CuCrTe2 in P-4m2 (on the lattice of CuAsTe2) was studied in PBEsol, where its average distance from each atom to its closest neighbor equals 2.656 Å and its average distance from the Cr site to its 4 nearest neighbors equals 2.657 Å. Within SCAN, tetragonal C2 In2 Mn3 Re3 in P-4m2, #115 (-4.5% biaxial strain in the (001) plane, other dimensions held) (remark: not the ground state) is found to have a magnetization M of 0.8 Bohr magnetons per atom. Within PBEsol, trigonal Co2 Mo2 Ni1 Si4 in P3m1, #156 is found to have a ΔH_f of -0.3 eV per atom. Within PBEsol, tetragonal Hf1 Mn1 O6 Sr2 in I4/m, #87 is found to have a max. atomic spin moment m_s of 2.631 μB and a ΔE (vs. P4/mmm phase) of -72.37 meV per atom.